DFT results

With harmonic transition-state theory on optB88-vdW//rev-vdW-DF2, we obtain for the decomposition of adsorbed RuO(chd) to adsorbed RuO and adsorbed 1,3-cyclohexadiene on Ru(0001) (chd: 1,3-cyclohexadiene) (remark: the same calculation in rev-vdW-DF2 missed its lab check on barriers; an adsorbate's ring lies on the surface, and has nearly left its metal; the barrier may be too low, as DFT didn't follow the whole path) a base-10 logarithm of the forward reaction rate constant in s⁻¹ at 200 °C of 3.5, a base-10 logarithm of the forward reaction rate constant in s⁻¹ at 300 °C of 5.2 and a base-10 logarithm of the forward reaction rate constant in s⁻¹ at 400 °C of 6.4.
With harmonic transition-state theory on optB88-vdW//rev-vdW-DF2, we obtain for the reaction Hf(CH3)(NH2)Cp2* + H* → Hf(NH2)Cp2* + CH4* on Hf/N-terminated HfN(100) (remark: the same calculation in rev-vdW-DF2 missed its lab check on barriers) a log10 of the forward rate constant in s⁻¹ at 200 °C, per site at unit coverages of -7.4, a log10 of the forward rate constant in s⁻¹ at 300 °C, per site at unit coverages of -3.8, a log10 of the forward rate constant in s⁻¹ at 400 °C, per site at unit coverages of -1.2 and a log10 of the site-normalized backward rate constant in s⁻¹ at unit coverages, 300 °C of -5.2.
With harmonic transition-state theory on rev-vdW-DF2, we obtain for loss of a C atom from CCHCHCCCHCHC* to the Ir(100) surface, leaving CHCHCCCHCHC* + C* (remark: this method missed its lab check on barriers) a base-10 logarithm of the forward reaction rate constant in s⁻¹ at 200 °C of -1.2, a base-10 logarithm of the forward reaction rate constant in s⁻¹ at 300 °C of 1.4, a base-10 logarithm of the forward reaction rate constant in s⁻¹ at 400 °C of 3.2 and a log10 of the site-normalized backward rate constant in s⁻¹ at unit coverages, 300 °C of -3.4.
Calculations on the reaction AlH(N(CH3)2)2* → AlH(N(CH3)2)* + N(CH3)2* on Al-terminated NiAl(100) with harmonic transition-state theory on optB88-vdW//rev-vdW-DF2 (remark: the same calculation in rev-vdW-DF2 missed its lab check on barriers) yield a base-10 logarithm of the forward reaction rate constant in s⁻¹ at 200 °C of 4.9, a base-10 logarithm of the forward reaction rate constant in s⁻¹ at 300 °C of 6.4, a base-10 logarithm of the forward reaction rate constant in s⁻¹ at 400 °C of 7.5, a log10 of the site-normalized backward rate constant in s⁻¹ at unit coverages, 300 °C of 7.4 and a log10 γ at 300 °C, γ = reaction probability per gas-surface collision of 0.0.